Computed values

At the GGA-PBEsol level, AlGa6P2As5 [R3m] (+2% uniaxial strain along [0001]) shows a mean atomic volume of 22 Å3/atom. According to PET-MAD-S 1.6 (machine-learned potential), W3Ta4ZrC8 [R3m] (-1.6% biaxial strain in the (0001) plane) has a mean atomic volume of 11 Å3/atom. At the GGA-PBE level, MoC [F-43m] shows a mean atomic volume of 13 Å3/atom. According to GGA-PBE, Nb2ZrHfO8 [P-4m2] (+2% biaxial strain in the (001) plane) has a mean atomic volume of 11 Å3/atom.